Ti2InF8 (Immm) was studied in r2SCAN+U, where its main component Vzz of the EFG tensor at In equals -1.84 ×10²¹ V/m², its (Vxx − Vyy)/Vzz at the In site equals 0.26, its unsigned quadrupole coupling constant (QCC) of In equals 34.3 MHz, its highest nuclear quadrupole resonance frequency of indium equals 5.69 MHz, its main component Vzz of the EFG tensor at Ti equals 0.42 ×10²¹ V/m² and its (Vxx − Vyy)/Vzz at the Ti site equals 0.19. CuY4Ge8 (Pmm2) was studied in DFT (r2SCAN), where its main component Vzz of the EFG tensor at Cu equals 0.78 ×10²¹ V/m², its (Vxx − Vyy)/Vzz at the Cu site equals 0.14, its unsigned quadrupole coupling constant (QCC) of Cu equals 4.15 MHz and its highest nuclear quadrupole resonance frequency of copper equals 2.08 MHz.